reaction Ru(Me-amd)2(CO)2* → Ru(Me-amd)(CO)2* + Me-amd* on Al/Ru-terminated RuAl(110), Me-amd: N,N'-dimethylacetamidinate by rev-vdW-DF2 → Ru–N distance in the transition state, breaking bond 2.73 Å, ν‡ (magnitude of the imaginary frequency, fixed slab) 57 cm-1, net charge on the adsorbate at the saddle point (Bader partitioning) -1.04 e, E_ZPE(TS) − E_ZPE(IS) 0.04 eV